Calculated properties

1. Ga3B2Sb5 [I-4m2], in the unit cell of Al3B2Sb5: HSE06 calculated band-gap energy 0.56 eV
2. Ca2Pt2In [C2/c], biaxially strained by +0.5% in the (100) plane: HSE06 calculated band-gap energy 0.00 eV
3. MnFe5CoGe [P2/m], biaxially strained by +3% in the (100) plane: BEEF-vdW calculated band-gap energy 0.00 eV
4. Rh3PtCu4 [P2/m], at 12 GPa: HSE06 calculated band-gap energy 0.00 eV